Relaxed structures from a DFT study of interstitial H in amorphous In-Mg oxide (In:Mg = 5:1)

They can include metastable forms and reference structures, such as a clean host or a free molecule. Learned potentials proposed many of the starting structures, and made any amorphous part.

A periodic cell (HIn50Mg10O85, charge -1), relaxed in HSE06:
146
Lattice="12.3236 0 0 0 12.3236 0 0 0 12.3236" pbc="T T T"
O 4.46 5.511 0.086
O 6.432 7.45 0.249
O 8.883 1.628 0.37
O 11.312 6.551 0.438
In 1.101 6.576 0.469
In 6.575 5.342 0.614
O 9.406 8.758 0.599
O 10.771 11.405 0.603
O 3.408 2.897 0.885
O 11.175 3.635 0.939
O 0.986 1.96 1.013
In 11.495 0.945 1.222
O 3.942 0.304 1.522
O 6.526 3.328 1.534
O 2.016 10.209 1.504
O 8.683 5.377 1.643
In 12.136 9.866 1.646
Mg 5.866 11.834 1.589
O 4.064 7.761 1.713
O 1.762 5.272 1.975
O 8.379 11.707 1.952
In 9.939 7.148 2.073
O 0.774 7.822 2.124
Mg 6.053 7.971 2.282
O 6.242 10.047 2.272
In 4.827 2.309 2.368
In 3.833 5.743 2.367
In 1.868 3.196 2.49
O 5.948 5.878 2.624
In 8.588 9.793 2.56
O 0.241 11.808 2.564
In 8.475 1.28 2.789
In 2.395 11.896 2.85
In 10.882 3.818 2.94
In 2.606 8.663 2.898
O 6.311 0.96 3.019
O 10.652 1.451 3.026
O 8.108 7.793 2.953
O 10.67 9.096 3.005
H 2.267 1.458 3.267
O 3.746 3.852 3.362
In 7.439 4.607 3.36
O 10.935 5.903 3.491
Mg 0.749 6.224 3.559
O 9.002 3.241 3.703
O 0.412 3.738 3.918
O 3.557 10.437 3.972
O 2.89 6.787 4.139
O 5.693 8.245 4.293
In 5.695 10.334 4.271
In 11.736 0.124 4.368
O 1.133 9.077 4.434
O 7.897 9.921 4.591
O 6.244 3.525 4.824
O 8.361 0.814 4.984
O 4.193 1.608 5.019
O 1.431 12.089 4.988
O 8.207 5.692 5.103
In 7.771 7.843 5.064
In 11.454 9.104 5.067
In 6.256 1.391 5.247
Mg 4.123 3.624 5.291
O 10.664 10.972 5.314
In 4.519 7.098 5.49
In 10.351 5.95 5.608
O 0.328 6.175 5.599
In 9.593 2.454 5.671
In 2.259 10.258 5.765
O 11.439 1.471 5.906
O 6.108 11.621 5.862
O 9.914 7.918 5.976
In 8.635 11.136 6.038
In 2.497 1.132 6.129
In 0.585 4.114 6.053
O 10.819 4.085 6.264
Mg 1.596 7.454 6.333
O 2.39 3.219 6.398
O 4.67 5.226 6.371
In 6.876 4.75 6.511
O 3.343 8.56 6.498
O 6.48 7.202 6.646
O 8.092 3.001 6.938
O 0.476 9.071 6.854
O 3.12 11.636 7.13
O 5.782 1.657 7.505
O 8.219 9.558 7.539
O 9.404 12.163 7.644
In 11.456 0.672 7.828
In 5.166 11.894 7.763
O 1.333 1.219 8.009
O 9.532 5.803 8.129
O 2.46 6.674 8.056
In 7.99 1.297 8.201
Mg 9.373 7.926 8.152
In 6.465 8.562 8.197
O 0.462 4.261 8.32
Mg 4.374 5.661 8.348
Mg 10.745 4.159 8.433
O 10.31 2.203 8.568
Mg 1.998 2.988 8.642
O 6.367 4.777 8.565
O 5.038 9.918 8.592
In 3.404 8.552 8.679
In 12.289 9.305 8.802
O 6.954 11.88 8.933
O 12.241 11.452 8.998
In 5.523 2.902 9.138
O 3.646 4.044 9.172
Mg 8.732 10.777 9.165
In 2.171 11.958 9.166
In 1.157 5.891 9.416
O 7.717 7.613 9.446
O 1.978 9.791 9.446
O 10.264 9.231 9.483
In 8.067 5.536 9.605
O 4.77 7.254 9.554
O 4.161 0.093 9.669
O 12.164 7.383 9.663
O 7.747 2.272 9.986
O 9.641 12.097 10.422
In 9.788 1.971 10.616
O 10.74 3.944 10.576
In 5.669 11.181 10.615
O 2.032 2.455 10.685
O 7.619 10.224 10.971
In 11.664 11.531 11.023
O 5.156 2.719 11.109
O 9.288 6.624 11.09
In 10.89 8.014 11.236
O 1.413 5.016 11.311
O 1.677 11.86 11.305
O 11.62 1.326 11.412
In 3.477 3.995 11.357
O 7.736 4.481 11.435
In 7.936 8.267 11.474
O 4.362 9.756 11.495
In 0.24 3.216 11.613
O 2.346 7.703 11.557
In 2.244 9.826 11.722
In 4.452 7.617 11.773
O 12.315 9.545 11.784
In 6.971 2.29 11.993
O 6.488 0.136 12.161
In 2.701 1.119 12.24
In 9.825 4.918 12.223
In 8.606 11.749 12.206

A periodic cell (HIn50Mg10O85, charge +1), relaxed in r2SCAN:
146
Lattice="12.3236 0 0 0 12.3236 0 0 0 12.3236" pbc="T T T"
In 8.764 11.778 0.071
O 6.37 7.482 0.243
O 11.512 6.357 0.303
In 1.25 6.625 0.425
O 8.877 1.604 0.539
In 6.336 5.312 0.469
O 8.607 9.822 0.544
O 10.864 11.53 0.684
O 3.357 2.905 0.781
O 12.09 3.338 1.183
In 11.816 0.962 1.381
O 6.499 3.353 1.432
O 4.04 0.306 1.513
O 2.027 10.234 1.492
Mg 5.801 11.791 1.561
O 1.537 1.269 1.729
O 4.045 7.771 1.739
In 12.141 9.826 1.695
O 9.217 4.968 1.772
O 1.818 5.397 1.974
In 10.004 7.049 2.077
O 0.753 7.844 2.087
Mg 6.061 7.941 2.248
In 1.753 3.317 2.285
O 6.292 10.084 2.331
In 4.76 2.27 2.383
In 3.827 5.798 2.494
O 5.982 5.85 2.519
In 8.49 9.714 2.618
In 8.556 1.519 2.673
O 8.999 11.753 2.73
O 6.475 0.968 2.845
O 0.144 11.584 2.771
In 2.374 11.935 2.801
In 10.894 3.874 2.868
O 8.12 7.635 2.917
In 2.581 8.691 2.912
O 10.581 8.976 2.909
O 10.768 1.627 3.056
O 3.641 3.865 3.299
In 7.463 4.631 3.296
O 11.007 5.945 3.555
Mg 0.762 6.174 3.601
H 8.774 11.878 3.677
O 8.981 3.282 3.805
O 0.465 3.861 3.909
O 3.532 10.443 3.972
O 2.842 6.841 4.251
O 5.705 8.154 4.254
In 5.64 10.253 4.309
In 11.689 0.136 4.433
O 1.073 9.076 4.415
O 4.135 1.504 4.476
O 6.176 3.466 4.684
O 7.854 9.844 4.672
O 1.522 12.279 4.893
O 8.386 0.735 4.983
In 6.25 1.346 5.035
In 11.394 9.068 5.048
Mg 4.076 3.6 5.213
O 8.132 5.651 5.153
In 7.723 7.786 5.15
O 10.653 10.944 5.426
In 10.363 5.926 5.614
In 4.528 7.168 5.601
In 9.521 2.422 5.689
O 0.291 6.184 5.684
In 2.151 10.352 5.725
O 6.122 11.656 5.808
O 11.382 1.48 5.955
In 0.543 4.084 6.029
O 9.877 7.878 6.028
In 2.679 1.195 6.133
In 8.617 11.107 6.114
Mg 1.635 7.503 6.203
O 2.387 3.246 6.343
O 10.741 4.05 6.326
O 4.683 5.211 6.286
In 6.764 4.606 6.428
O 3.359 8.719 6.45
O 6.406 7.355 6.814
O 0.494 9.121 6.818
O 7.817 2.747 6.873
O 4.694 1.743 7.126
O 3.021 11.639 7.193
O 8.27 9.561 7.606
In 5.074 11.954 7.57
O 9.347 12.134 7.778
In 11.473 0.682 7.852
O 1.283 1.237 7.997
O 2.588 6.739 7.952
O 9.505 5.718 8.237
Mg 9.394 7.847 8.17
O 0.45 4.263 8.328
Mg 4.416 5.649 8.302
In 8.212 1.422 8.441
Mg 10.771 4.178 8.467
O 6.218 4.532 8.478
In 6.547 8.667 8.505
Mg 1.966 2.993 8.579
In 3.447 8.664 8.592
O 5.038 10.142 8.61
O 10.326 2.217 8.674
In -0.001 9.313 8.769
O 6.373 0.529 8.972
In 5.212 2.563 8.989
O 12.175 11.448 9.04
O 3.549 4.078 9.123
Mg 8.974 10.674 9.19
In 2.083 12.017 9.215
In 1.289 5.924 9.299
In 7.839 5.37 9.436
O 1.988 9.836 9.447
O 12.157 7.323 9.523
O 4.881 7.392 9.492
O 10.301 9.168 9.516
O 7.899 7.455 9.598
O 3.893 0.292 10.201
O 8.014 2.495 10.204
O 7.302 10.112 10.229
O 9.62 12.107 10.51
In 5.561 11.294 10.564
O 1.997 2.438 10.669
O 10.752 4.026 10.683
In 9.922 1.986 10.81
O 5.256 2.854 11.011
In 11.701 11.556 11.1
O 1.517 5.095 11.213
In 11.028 7.947 11.177
In 3.47 4.005 11.28
O 7.809 4.844 11.434
O 2.356 7.777 11.427
O 1.529 11.852 11.363
In 0.303 3.366 11.471
In 7.773 8.511 11.486
O 11.751 1.403 11.559
O 4.37 9.845 11.568
In 4.436 7.702 11.744
In 2.238 9.875 11.724
O 12.261 9.511 11.829
In 6.936 2.187 11.992
In 2.889 1.025 12.11
In 9.776 5.162 12.108
O 6.636 0.029 12.179
O 9.311 7.292 12.191
O 4.339 5.593 12.309

A periodic cell (HIn50Mg10O85, charge +1), relaxed in HSE06:
146
Lattice="12.3236 0 0 0 12.3236 0 0 0 12.3236" pbc="T T T"
In 8.765 11.771 0.058
O 6.368 7.482 0.235
O 11.519 6.371 0.283
In 6.337 5.305 0.448
In 1.251 6.613 0.431
O 8.853 1.573 0.545
O 8.554 9.843 0.569
O 10.863 11.536 0.696
O 3.34 2.896 0.767
O 12.116 3.347 1.196
In 11.831 0.95 1.399
O 6.479 3.345 1.387
O 4.034 0.308 1.504
O 2.025 10.226 1.499
Mg 5.794 11.784 1.552
In 12.144 9.819 1.7
O 1.538 1.271 1.766
O 9.23 4.977 1.756
O 4.051 7.754 1.754
O 1.844 5.401 1.975
In 9.989 7.053 2.082
O 0.761 7.838 2.091
Mg 6.066 7.933 2.243
In 4.749 2.27 2.347
In 1.757 3.324 2.292
O 6.283 10.092 2.353
In 3.838 5.805 2.527
O 5.998 5.826 2.499
In 8.483 9.727 2.638
In 8.567 1.507 2.658
O 6.476 0.984 2.809
O 0.147 11.57 2.783
O 8.984 11.757 2.785
In 2.371 11.924 2.797
In 10.902 3.876 2.854
O 8.123 7.654 2.924
In 2.579 8.681 2.91
O 10.582 8.97 2.897
O 10.776 1.622 3.055
O 3.662 3.861 3.284
In 7.457 4.614 3.3
O 10.997 5.941 3.545
Mg 0.757 6.185 3.588
H 8.743 11.891 3.721
O 8.982 3.269 3.777
O 0.463 3.876 3.902
O 3.516 10.429 3.965
O 2.865 6.841 4.255
O 5.703 8.137 4.252
In 5.622 10.226 4.311
In 11.692 0.124 4.438
O 1.077 9.05 4.434
O 4.124 1.51 4.462
O 6.199 3.431 4.7
O 7.845 9.844 4.696
O 1.522 12.272 4.9
O 8.342 0.74 5.019
In 6.218 1.299 4.964
In 11.4 9.058 5.048
In 7.718 7.784 5.147
Mg 4.081 3.583 5.206
O 8.114 5.647 5.15
O 10.651 10.924 5.403
In 10.362 5.92 5.594
In 4.532 7.172 5.614
In 9.514 2.423 5.674
O 0.293 6.198 5.666
In 2.154 10.349 5.72
O 6.048 11.651 5.777
O 11.332 1.435 5.966
In 0.555 4.119 6.016
O 9.882 7.861 6.009
In 2.673 1.192 6.135
In 8.646 11.097 6.124
Mg 1.631 7.519 6.2
O 2.37 3.236 6.314
O 10.755 4.052 6.301
O 4.704 5.212 6.273
In 6.768 4.576 6.425
O 3.356 8.717 6.453
O 6.401 7.403 6.808
O 0.489 9.136 6.823
O 7.914 2.825 6.938
O 4.657 1.745 7.138
O 3.017 11.638 7.189
O 8.289 9.569 7.614
In 5.067 11.967 7.563
O 9.338 12.143 7.788
In 11.476 0.691 7.875
O 1.285 1.231 8.007
O 2.582 6.743 7.96
Mg 9.4 7.854 8.176
O 0.449 4.275 8.312
Mg 4.409 5.649 8.297
O 9.52 5.728 8.268
In 8.22 1.434 8.451
Mg 10.766 4.169 8.457
O 6.222 4.542 8.471
In 6.556 8.689 8.499
Mg 1.954 2.992 8.582
In 3.453 8.671 8.585
O 5.048 10.155 8.598
O 10.347 2.21 8.711
In 0.01 9.326 8.768
O 6.365 0.559 8.942
In 5.203 2.575 8.973
O 3.546 4.072 9.115
O 12.179 11.456 9.056
Mg 8.987 10.673 9.197
In 2.086 12.009 9.215
In 1.279 5.922 9.292
In 7.829 5.406 9.417
O 1.997 9.835 9.446
O 12.193 7.35 9.538
O 4.875 7.409 9.479
O 10.322 9.165 9.51
O 7.891 7.478 9.594
O 3.882 0.261 10.217
O 8.027 2.454 10.239
O 7.303 10.114 10.233
O 9.642 12.095 10.523
In 5.551 11.277 10.559
O 1.986 2.443 10.677
O 10.755 4.016 10.72
In 9.931 1.983 10.833
O 5.245 2.832 10.989
In 11.711 11.565 11.119
O 1.519 5.095 11.2
In 11.052 7.961 11.174
In 3.47 3.997 11.269
O 7.82 4.898 11.408
O 1.533 11.847 11.37
In 0.305 3.371 11.489
O 2.36 7.789 11.478
In 7.773 8.517 11.495
O 11.748 1.407 11.595
O 4.366 9.831 11.56
In 4.437 7.696 11.739
In 2.244 9.877 11.734
O 12.256 9.525 11.846
In 6.91 2.148 11.981
In 2.886 1.022 12.1
In 9.774 5.195 12.094
O 6.623 0.009 12.166
O 4.364 5.588 12.25
O 9.335 7.331 12.191

A periodic cell (HIn50Mg10O85, charge +1), relaxed in r2SCAN:
146
Lattice="12.3236 0 0 0 12.3236 0 0 0 12.3236" pbc="T T T"
In 8.736 11.765 0.066
O 6.403 7.458 0.211
O 11.545 6.342 0.259
In 6.359 5.27 0.423
In 1.281 6.624 0.387
O 8.856 1.567 0.513
O 8.628 9.799 0.492
O 3.396 2.859 0.747
O 10.867 11.517 0.664
Mg 5.36 11.154 0.998
O 12.112 3.327 1.153
In 11.827 0.949 1.35
O 6.505 3.332 1.369
O 4.041 0.22 1.457
O 2.052 10.217 1.474
O 1.548 1.257 1.708
O 9.239 4.952 1.741
O 4.082 7.758 1.718
In 12.15 9.815 1.661
O 1.845 5.381 1.929
O 0.773 7.833 2.049
In 10.018 7.033 2.053
Mg 6.106 7.887 2.242
O 6.289 9.995 2.234
In 1.788 3.299 2.255
In 4.796 2.161 2.351
In 3.859 5.76 2.442
O 6.012 5.826 2.48
In 8.5 9.705 2.564
In 8.557 1.504 2.659
O 0.154 11.565 2.747
O 9.022 11.738 2.712
In 10.912 3.86 2.837
In 2.374 11.927 2.785
O 6.524 1.078 2.949
O 8.142 7.628 2.891
In 2.598 8.662 2.889
O 10.597 8.963 2.876
O 10.777 1.618 3.019
O 3.68 3.825 3.244
In 7.468 4.598 3.279
O 11.031 5.934 3.523
Mg 0.785 6.147 3.567
H 8.761 11.848 3.65
O 9.006 3.281 3.791
O 0.49 3.857 3.873
O 3.543 10.427 3.931
O 2.868 6.816 4.203
O 5.73 8.179 4.236
In 5.671 10.307 4.197
In 11.681 0.128 4.401
O 1.095 9.027 4.404
O 4.124 1.486 4.458
O 7.87 9.86 4.613
O 6.177 3.508 4.698
O 1.517 12.259 4.865
O 8.434 0.721 5.005
In 11.411 9.057 5.016
In 6.279 1.385 5.054
O 8.151 5.664 5.121
In 7.738 7.804 5.123
Mg 4.089 3.603 5.173
O 10.683 10.93 5.415
In 10.372 5.917 5.578
In 4.546 7.17 5.553
In 9.535 2.423 5.676
O 0.308 6.17 5.657
In 2.161 10.341 5.689
O 6.135 11.657 5.748
O 11.407 1.481 5.926
In 0.551 4.069 5.995
O 9.897 7.873 5.995
In 2.675 1.194 6.085
In 8.639 11.106 6.079
Mg 1.646 7.498 6.163
O 2.399 3.243 6.317
O 10.755 4.046 6.302
O 4.674 5.225 6.267
In 6.772 4.649 6.409
O 3.369 8.709 6.413
O 6.426 7.329 6.794
O 0.523 9.121 6.804
O 7.815 2.751 6.855
O 4.716 1.748 7.083
O 3.019 11.636 7.155
In 5.068 11.944 7.483
O 8.282 9.549 7.556
In 11.48 0.669 7.821
O 9.372 12.114 7.763
O 2.608 6.735 7.927
O 1.287 1.233 7.963
Mg 9.414 7.841 8.125
O 9.535 5.714 8.202
O 0.459 4.245 8.3
Mg 4.423 5.655 8.275
In 8.23 1.407 8.406
Mg 10.784 4.162 8.439
Mg 1.981 2.982 8.546
O 6.225 4.549 8.456
In 3.449 8.653 8.543
In 6.563 8.661 8.469
O 5.037 10.142 8.572
O 10.327 2.204 8.65
In 0.031 9.31 8.755
O 6.383 0.496 8.891
In 5.231 2.576 8.936
O 12.192 11.44 9.02
O 3.555 4.083 9.094
Mg 8.997 10.655 9.158
In 2.085 12.021 9.181
In 1.307 5.895 9.255
In 7.868 5.366 9.397
O 2.035 9.842 9.45
O 12.219 7.33 9.519
O 4.89 7.436 9.507
O 10.324 9.147 9.479
O 7.921 7.445 9.552
O 3.893 0.285 10.153
O 7.992 2.436 10.193
O 7.313 10.073 10.166
In 5.607 11.325 10.411
O 9.613 12.082 10.499
O 2.002 2.437 10.638
O 10.758 4.008 10.65
In 9.909 1.968 10.796
O 5.264 2.835 10.958
In 11.692 11.547 11.078
O 1.544 5.099 11.181
In 11.053 7.937 11.15
In 3.488 3.99 11.256
O 1.532 11.852 11.341
In 0.31 3.364 11.44
O 7.843 4.85 11.385
O 2.425 7.823 11.436
In 7.802 8.483 11.439
O 11.749 1.395 11.53
In 2.265 9.902 11.713
In 4.476 7.718 11.763
O 12.283 9.506 11.797
O 4.494 10.002 11.785
In 6.896 2.1 11.979
In 2.893 1.016 12.074
In 9.799 5.152 12.08
O 6.589 12.271 12.123
O 9.339 7.281 12.168
O 4.355 5.581 12.289

A periodic cell (HIn50Mg10O85, charge +1), relaxed in HSE06:
146
Lattice="12.3236 0 0 0 12.3236 0 0 0 12.3236" pbc="T T T"
In 8.733 11.757 0.031
O 6.424 7.465 0.225
In 6.388 5.272 0.413
In 1.324 6.601 0.357
O 8.84 1.535 0.503
O 8.522 9.846 0.572
O 3.388 2.848 0.728
O 10.854 11.517 0.67
Mg 5.358 11.152 1.001
O 12.141 3.363 1.154
O 6.51 3.332 1.325
O 4.018 0.213 1.436
In 11.835 0.945 1.359
O 2.025 10.196 1.474
In 12.12 9.801 1.649
O 9.289 4.977 1.721
O 4.074 7.736 1.725
O 1.54 1.267 1.751
O 1.878 5.389 1.914
O 0.73 7.804 2.001
In 9.899 7.06 2.144
In 4.774 2.154 2.308
In 1.789 3.312 2.252
Mg 6.092 7.891 2.257
O 6.243 10.012 2.288
In 3.871 5.764 2.476
O 6.028 5.803 2.472
In 8.555 1.517 2.609
In 8.453 9.772 2.635
O 0.14 11.547 2.743
In 10.916 3.876 2.824
O 9.006 11.782 2.84
In 2.352 11.908 2.769
O 6.523 1.116 2.901
O 8.085 7.688 2.948
In 2.559 8.636 2.868
O 10.564 8.979 2.883
O 10.78 1.636 3.004
O 3.702 3.82 3.228
In 7.417 4.554 3.319
O 11.001 5.956 3.53
Mg 0.766 6.155 3.551
O 8.99 3.269 3.76
H 8.722 11.937 3.763
O 0.488 3.907 3.853
O 3.487 10.398 3.914
O 2.871 6.808 4.199
In 5.598 10.25 4.231
O 5.696 8.144 4.258
In 11.663 0.11 4.388
O 4.096 1.479 4.427
O 1.073 8.977 4.398
O 6.19 3.45 4.743
O 7.823 9.857 4.682
O 1.498 12.246 4.863
In 6.213 1.311 4.986
In 11.394 9.047 5.003
O 8.341 0.724 5.11
O 8.118 5.659 5.13
Mg 4.093 3.577 5.167
In 7.702 7.802 5.162
O 10.664 10.911 5.392
In 10.362 5.91 5.593
In 4.519 7.159 5.586
In 9.513 2.424 5.66
O 0.301 6.186 5.652
In 2.139 10.334 5.671
O 6.009 11.636 5.716
O 11.337 1.425 5.919
In 0.571 4.109 5.978
O 9.892 7.86 5.987
In 2.665 1.179 6.074
In 8.659 11.087 6.114
Mg 1.626 7.522 6.152
O 2.382 3.223 6.272
O 10.778 4.036 6.266
O 4.697 5.212 6.257
In 6.777 4.614 6.428
O 3.351 8.713 6.414
O 6.4 7.368 6.825
O 0.517 9.166 6.779
O 7.948 2.874 6.961
O 4.711 1.738 7.072
O 3.011 11.632 7.14
In 5.053 11.945 7.495
O 8.301 9.54 7.59
In 11.485 0.673 7.824
O 9.369 12.108 7.787
O 2.636 6.73 7.926
O 1.291 1.228 7.958
Mg 9.44 7.845 8.143
O 9.558 5.719 8.21
O 0.467 4.256 8.278
Mg 4.429 5.641 8.275
In 8.244 1.415 8.412
Mg 10.786 4.139 8.422
O 6.236 4.565 8.47
In 3.466 8.656 8.537
In 6.588 8.658 8.515
Mg 1.969 2.976 8.553
O 5.063 10.143 8.577
O 10.355 2.184 8.674
In 0.051 9.352 8.726
O 6.389 0.504 8.871
In 5.228 2.574 8.912
O 12.202 11.459 9.033
O 3.577 4.041 9.065
In 1.302 5.904 9.231
Mg 9.01 10.646 9.177
In 2.093 12.017 9.172
In 7.888 5.376 9.384
O 12.261 7.376 9.42
O 2.053 9.845 9.437
O 4.9 7.458 9.514
O 10.355 9.15 9.482
O 7.963 7.45 9.598
O 3.891 0.256 10.145
O 8.016 2.413 10.216
O 7.332 10.056 10.208
In 5.613 11.31 10.412
O 9.641 12.071 10.507
O 1.989 2.436 10.642
O 10.757 3.973 10.661
In 9.932 1.966 10.805
O 5.265 2.8 10.929
O 1.628 5.085 11.125
In 11.13 7.937 11.101
In 11.71 11.562 11.095
In 3.517 3.976 11.232
O 1.545 11.848 11.339
In 0.319 3.401 11.445
O 7.902 4.94 11.38
O 2.454 7.841 11.458
In 7.861 8.472 11.494
O 11.757 1.403 11.57
In 2.276 9.905 11.717
In 4.502 7.712 11.758
O 12.288 9.528 11.794
O 4.498 9.998 11.79
In 6.887 2.074 11.959
In 2.89 1.016 12.052
In 9.854 5.201 12.07
O 6.579 12.266 12.109
O 4.413 5.575 12.223
O 11.68 6.244 12.228
O 9.463 7.367 12.294
